Simulation summary

At the PET-OMAD-S (machine-learned potential) level, PtSnSr2O6 (Fm-3m) shows a lowest optical phonon frequency at Γ (imaginary shown as negative) of -216.3 1/cm.
According to DFT (PBEsol), SrSnS2 (Pmc21) has a lowest optical phonon frequency at Γ (imaginary shown as negative) of 26.21 1/cm.
According to PET-OMat-S (machine-learned potential), BiGaCdSe (R3m) has a lowest optical phonon frequency at Γ (imaginary shown as negative) of 31.46 1/cm.
At the PET-OMAD-S (machine-learned potential) level, ordered In0.5Al0.5P0.25Sb0.75 (P4mm) shows a lowest optical phonon frequency at Γ (imaginary shown as negative) of -136.0 1/cm.
At the rVV10 level, C6H18B3Cl6N3Pb3 (R3c) shows a lowest optical phonon frequency at Γ (imaginary shown as negative) of 28.72 1/cm.
According to SevenNet-l3i5 (machine-learned potential), Ti5TaFe6 (Immm) has a lowest optical phonon frequency at Γ (imaginary shown as negative) of 97.71 1/cm.
According to PET-OMAD-S (machine-learned potential), ordered Ge0.5Sn0.5S0.5Te0.5 (P2/m) has a lowest optical phonon frequency at Γ (imaginary shown as negative) of -118.3 1/cm.
At the MACE-MPA-0 (machine-learned potential) level, Hf2TaC2 (R-3m) shows a lowest optical phonon frequency at Γ (imaginary shown as negative) of 93.06 1/cm.
According to SevenNet-l3i5 (machine-learned potential), BeZn4Se3Te2 (Imm2) has a lowest optical phonon frequency at Γ (imaginary shown as negative) of 39.84 1/cm.
According to DFT (PBEsol), CdCrRh2 (P4/mmm) has a lowest optical phonon frequency at Γ (imaginary shown as negative) of 104.7 1/cm.
According to N12, KRbTe5 (Cm) has a lowest optical phonon frequency at Γ (imaginary shown as negative) of 40.44 1/cm.
According to DFT (PBEsol), AlCuPt2 (Pmmm) has a lowest optical phonon frequency at Γ (imaginary shown as negative) of 88.17 1/cm.
At the PET-MAD-S 1.6 (machine-learned potential) level, Ga4CdP4Se (R3m) shows a lowest optical phonon frequency at Γ (imaginary shown as negative) of 36.38 1/cm.
According to MACE-MPA-0 (machine-learned potential), Sr4SO3 (P-43m) has a lowest optical phonon frequency at Γ (imaginary shown as negative) of 81.14 1/cm.
At the DFT (PBEsol) level, BaGe3S4 (Cmmm) shows a lowest optical phonon frequency at Γ (imaginary shown as negative) of -177.0 1/cm.
According to SevenNet-0 (machine-learned potential), Al2K2O2TeS (Pmm2) has a lowest optical phonon frequency at Γ (imaginary shown as negative) of 17.62 1/cm.